First-principles data

Formula; Case; Theory; Remark; Result
amorphous In-Ga-Zn oxide (In:Ga:Zn = 1:2:1); "O atom (bonded to 1 In, 1 Ga and 1 Zn; to 2 In, 1 Ga and 1 Zn without the defect; 2.92 Å from the defect) at an O vacancy holding one H (charge -1; as H on metal; the missing O was bonded to 1 In and 2 Ga; nearest metals In at 1.6 Å, Ga at 1.7 Å, Ga at 2.0 Å, Zn at 3.4 Å and In at 3.8 Å)"; HSE06 on r²SCAN geometries; "such values missed their lab check; a learned potential made the glass; metals trap two of the electrons, and in HSE06 such forms are almost never as stable as charge +1"; C_Q (e²qQ/h) of ¹⁷O -4.00 MHz
amorphous 5:1:6 indium-gallium-zinc oxide; O atom (bonded to 4 In at 2.13 to 2.29 Å), defect-free quenched configuration #4; r2SCAN; "such values missed their lab check; a learned potential made the glass"; "C_Q (e²qQ/h) of ¹⁷O 3.66 MHz; electric field gradient asymmetry parameter 0.63"
amorphous 2:1:2 indium-gallium-zinc oxide; O atom (bonded to 4 In at 2.15 to 2.35 Å), defect-free quenched configuration #3; r2SCAN; "such values missed their lab check; a learned potential made the glass"; "C_Q (e²qQ/h) of ¹⁷O -3.12 MHz; electric field gradient asymmetry parameter 0.53"
amorphous In-Ga-Zn oxide (In:Ga:Zn = 4:1:1); "O atom (bonded to 3 In; 2.59 Å from the defect) at an O vacancy holding one H (charge -1; as H on metal; the missing O was bonded to 4 In; nearest metals In at 1.8 Å, In at 2.0 Å, In at 2.6 Å, In at 2.8 Å and In at 3.4 Å)"; HSE06 on r²SCAN geometries; "such values missed their lab check; a learned potential made the glass; it may ionize in a larger cell; metals trap two of the electrons, and in HSE06 such forms are almost never as stable as charge +1"; C_Q (e²qQ/h) of ¹⁷O 5.69 MHz